Calculated properties

The reaction 1/2 H2(g) → H(surface) on initially bare Ag(111), after adsorbing 13.9 H per nm² (0.86 nm² cell) was studied in r2SCAN+rVV10 (remark: this method missed its lab check), where its mean reaction energy (from zero up to this coverage) equals 0.18 eV and its mean reaction energy (from 10.4 per nm² up to this coverage) equals 0.41 eV. A neutral S atom on Si's site in hydrogen-covered silicon (001)-2×1 surface with its in-plane lattice parameter changed by +1.5% (2.44 nm² supercell) was studied in RPBE//r2SCAN+rVV10 (remark: r2SCAN+rVV10 missed its lab check; may include the trapping of the dopant's carrier), where its segregation energy from the ninth atomic layer to the fourth atomic layer (between the dimer rows) (negative if favourable) equals 0.05 eV, its segregation energy from the ninth atomic layer to the fourth atomic layer (under a dimer row) (negative if favourable) equals 0.07 eV, its segregation energy from the ninth atomic layer to the sixth atomic layer (negative if favourable) equals 0.00 eV and its segregation energy from the ninth atomic layer to the top atomic layer, with that site's H gone to the gas as ½ H2 (negative if favourable) equals -1.23 eV. Within PBE0-D3(BJ)/SMD//B3LYP-D4 with 12 explicit outer waters, the reaction [Y(C$_{4}$H$_{5}$O$_{6}$)(H$_{2}$O)$_{6}$]²⁺ ⇌ [Y(C$_{4}$H$_{4}$O$_{6}$)(H$_{2}$O)$_{5}$]⁺ + H$_{2}$O + H⁺ in aqueous solution (ligand, in any protonation state: L-tartrate) (remark: the same calculation in ωB97M-V/SMD missed its lab check; the method's mean absolute error on like measurements is 2.2 log units) is found to have a pKa at 25 °C of -1.2. Within PBEsol on r2SCAN geometries, Ca$_{\mathrm{Ni}}$ in Ni$_{3}$Si (space group No. 221) (chemical potentials bounded by the elemental phases or spontaneous vacancy formation, competing compounds not considered) (remark: not checked against measurements) is found to have a solution energy (Ni-rich, Ca from bulk Ca) of 3.09 eV and a solution energy (Si-rich, Ca from bulk Ca) of 2.39 eV. Within rev-vdW-DF2 on r2SCAN+rVV10 geometries, one H2O molecule in a-As$_{2}$Se$_{3}$ (at the minimum-energy site of one simulation cell, centre 2.77 Å from the closest atom of the guest-free glass, closest contact H···Se = 2.38 Å) (remark: not checked against measurements; a learned potential made the glass) is found to have a solution energy (from the free gas, negative if bound) of -0.55 eV. Mo$_{\mathrm{Al}}$ in alpha-Al$_{2}$O$_{3}$ (N↑ − N↓ equivalent to 3 μB at q = 0 and 2 μB at q = -1) was studied in HSE06 hybrid DFT (remark: the carrier changes its orbital on the way; from an extrapolated curve; such barriers missed their lab check, and real ones can be far lower), where its classical capture barrier from the configuration-coordinate curves (electron capture at charge 0) equals 0.02 eV. Within r2SCAN-D4/SMD//B3LYP-D4, the aqueous cleavage of the Si-H bond of SiH3-H by water (helped by NH3) (3 further explicit waters, etchant at 1 mol/L, associative path) (remark: this method missed its lab check; no saddle was found, so a constrained structure stands in for it) is found to have a Gibbs energy of the second transition state relative to the separated reactants (Si-H breaks, 25 °C) of 83.9 kJ/mol. The (Ti$_{\mathrm{Hf}}$–O$_{\mathrm{i}}$) defect complex in HfO$_{2}$ (space group No. 29) (charge +1, spin 1/2, about C1 symmetry, nucleus: O with 1 O at 1.31 Å, 1 Ti at 2.05 Å and 1 Hf at 2.25 Å, part of the defect, 1.31 Å from the atom with the most spin) was studied in HSE06 hybrid DFT (remark: this charge is never the stable one; the electron may be partly the host's own), where its principal ¹⁷O hyperfine value (smallest in size) equals 31.7 MHz, its principal ¹⁷O hyperfine value (middle in size) equals 37.4 MHz, its principal ¹⁷O hyperfine value (largest in size) equals -174 MHz and its core-polarization part of the isotropic ¹⁷O hyperfine coupling equals 57.4 MHz.